{"compound": "TiW3", "space_group": "Ama2", "method": "GGA-PBE", "ΔH_f [eV per atom]": 0.05}
{"compound": "Al4Bi2AsSb", "space_group": "P-42m", "method": "PET-OMAD-S (machine-learned potential)", "volume [Å3/atom]": 28.8}
{"compound": "Cu4TiS4", "space_group": "I-42m", "system": "at p = 10 GPa", "method": "HSE03", "computed band gap [eV]": 2.21}
{"compound": "GaAlN2", "space_group": "P3m1", "system": "25% unlike-species pairs, P3m1 ordering", "method": "GGA-PBE", "volume [Å3/atom]": 11.2}
{"compound": "SrGdCuSe3", "space_group": "Pnma", "method": "PBE+U", "ΔH_f [eV per atom]": -1.78}
{"compound": "Al3PAsSb", "space_group": "P3m1", "system": "+1% [11-20] uniaxial strain", "method": "GGA-PBE", "lattice parameter along the a axis [Å]": 4.114, "cell length c [Å]": 10.09, "density [g/cm^3]": 3.442, "average nearest-neighbor distance [Å]": 2.473, "shortest Sb–neighbor distance in the first coordination shell [Å]": 2.604, "longest center-to-vertex distance in the Sb coordination polyhedron [Å]": 2.679}
{"compound": "Zr2SnPtS8", "space_group": "C2/m", "system": "(100) plane strained biaxially by +1.2%", "method": "GFN1-xTB (tight binding)", "strain-induced change in total energy [meV/atom]": 1.025, "average of the two in-plane principal stresses (tension taken as positive) [GPa]": 0.688}
{"compound": "Cr2WMoN4", "space_group": "P3m1", "method": "GGA-PBE", "density of electronic states g(E) within roughly 0.2 eV on either side of the Fermi level [states/eV per atom]": 0.572}
{"compound": "WTeSe", "system": "two-dimensional structure", "method": "Stillinger-Weber (force field)", "remark": "without LO-TO splitting", "highest-frequency Γ mode without LO–TO splitting [cm^-1]": 339}
{"compound": "In3GaTeSe3", "space_group": "Cm", "system": "+2% uniaxial strain along [001], other dimensions held", "method": "PBE+D3(BJ)", "computed smallest direct gap [eV]": 0.174}
{"compound": "Li8VO6", "space_group": "R-3", "method": "PET-OMat-S (machine-learned potential)", "volume [Å3/atom]": 8.4}
{"compound": "NiAs-type molybdenum mononitride", "system": "+2.25% [0001] uniaxial strain", "method": "LDA", "remark": "doubtful", "strain-induced change in total energy [meV/atom]": 10.85}
{"compound": "Sr2RuO2S2", "space_group": "Imm2", "system": "(001) plane strained biaxially by +1%", "method": "GGA-PBEsol", "strain-induced change in total energy [meV/atom]": 2.249, "average of the two in-plane principal stresses (tension taken as positive) [GPa]": 2.102}
{"compound": "trigonal tellurium", "system": "+1% (0001) biaxial strain, out-of-plane dimension fixed", "method": "GW (G0W0 from PBEsol)", "computed smallest direct gap [eV]": 0.510, "observed": "unstrained Te (P3121): band gap 0.33 eV (298 K)"}
{"compound": "Al3B5Si", "space_group": "Amm2", "method": "PET-MAD-S 1.6 (machine-learned potential)", "ΔH_f [eV per atom]": 0.16}
{"compound": "Ti2W3CN4", "space_group": "P3m1", "system": "(0001) plane strained biaxially by -0.5%", "method": "revPBE", "density of electronic states g(E) within roughly 0.2 eV on either side of the Fermi level [states/eV per atom]": 0.390}
{"compound": "GeSi3O8", "space_group": "R3m", "method": "GGA-PBE", "remark": "doubtful", "m_h* (harmonic average over directions) [m0]": 1.786}
{"compound": "ScAg2", "space_group": "I4/mmm", "method": "GGA-PBE", "ΔH_f [eV per atom]": -0.31}
{"compound": "Cu2V3S6Te", "space_group": "P-62m", "method": "GGA-PBEsol", "density of electronic states g(E) within roughly 0.4 eV on either side of the Fermi level [states/eV per atom]": 0.435}
{"compound": "In2GaPSb2", "space_group": "P3m1", "method": "HSEsol", "computed band gap [eV]": 0.00}
{"compound": "zirconium(IV) selenide (ZrSe2)", "space_group": "P-3m1", "system": "-1% [1-100] uniaxial strain", "method": "LDA", "volume [Å3/atom]": 23.7}
{"compound": "LuAgS2", "space_group": "I41/amd", "system": "(100) plane strained biaxially by +1.6%", "method": "optB88-vdW", "computed band gap [eV]": 0.93}
{"compound": "SnSb2Se2Te2", "system": "sheet, +3.2% uniaxial strain along a shortest lattice vector", "method": "PET-OMAD-S (machine-learned potential)", "strain-induced change in total energy [meV/atom]": 3.149, "in-plane uniaxial stress (+ tensile, − compressive) [N/m]": 1.465}
{"compound": "PbFe2TiO6", "space_group": "R3", "method": "PET-OMat-S (machine-learned potential)", "elastic stiffness coefficient c44 [GPa]": 40.90, "ν_VRH": 0.336, "longitudinal sound velocity v_l (polycrystalline) [km/s]": 5.792, "polycrystalline shear wave velocity [km/s]": 2.881, "Debye temperature derived from elastic moduli [K]": 421.1}